Calculated properties

the aqueous reaction H2O2 + SiH2(OH)(AsH2) → H2O + SiH2(OH)(OAsH2), undissociated molecules at 1 mol/L in pure water, no explicit solvent | r2SCAN-D4/SMD//B3LYP-D4 (remark: checked against only a few measurements) | Gibbs energy of reaction at 25 °C: -374.9 kJ/mol
gaseous NiCl2(thf)⁻, doublet, anion of: dichloro(tetrahydrofuran)nickel | ωB97X-D3(BJ) | Ni-Cl distance (center to ligand): 2.229 Å | Ni-O distance: 2.227 Å | Cl-Ni-Cl angle: 158 degrees | Cl-Ni-O angle: 101 degrees
interstitial hydrogen in amorphous indium gallium zinc oxide (In:Ga:Zn = 1:1:4), averaged across sites | DD-PBE0 (remark: a learned potential made the glass; not checked against measurements; in r2SCAN it would probably ionise first at some sites) | lowest single-hop barrier (charge -1, H moves among the metals): 0.73 eV
surface reaction CH2CHCHCCH2* → CH2CCHCCH2* + H* on the Si-terminated PtSi(011) surface (axes b < a < c) | r2SCAN+rVV10//rev-vdW-DF2 (remark: the same calculation in rev-vdW-DF2 missed its lab check) | activation barrier from the adsorbed reactant: 1.88 eV | energy of the transition state relative to the gas-phase reactant: -1.48 eV
reaction Ti(CH3CH(CH3)O)3* → Ti(CH3CH(CH3)O)2* + CH3CH(CH3)O* on Si-terminated C54-TiSi2(111) | harmonic transition-state theory on RPBE//rev-vdW-DF2 (remark: no saddle was found on the path) | log10 of the forward rate constant in s⁻¹ (200 °C): -1.7 | log10 of the forward rate constant in s⁻¹ (300 °C): 0.7 | log10 of the forward rate constant in s⁻¹ (400 °C): 2.5 | log10 of the backward rate constant in s⁻¹ (300 °C, per site at unit coverages): 7.0
bare Ru(0001), reaction C2H5S* + H2 → EtSH + H* at a full inhibitor layer of ethanethiol (bound by EtSH → C2H5S* + ½ H2; 6.3 per nm²), 1.57 nm² cell | rev-vdW-DF2//r2SCAN+rVV10 (remark: r2SCAN+rVV10 missed its lab check on layers' densities and losses; a lower path may exist) | activation barrier (from the adsorbed state): 0.83 eV | transition-state energy (relative to the separated reactants): 0.79 eV | largest barrier from a minimum on the path itself: 1.09 eV
tetragonal barium metatitanate (P4mm, no. 99), Cu-for-Ti substitution, chemical potentials referenced to the elemental phases | r2SCAN with HSE06 band edges (remark: the perfect host is probably unstable at 0 K; not checked against measurements) | formation energy with Fermi level in mid gap: 8.72 eV | most stable charge with Fermi level in mid gap: -2 e
free-standing (001) slab of polar orthorhombic (Pca21) ZrO2 with 6 cation layers, polar axis ∥ c, biaxial strain ε = -3%, uncapped, P+ and P− faces as in the as-cut film | HSE06 on r2SCAN+rVV10 geometries (remark: not checked against measurements) | energy of the equally strained crystal that it was cut from relative to the bulk monoclinic (P21/c) phase without strain: 147.8 meV per cation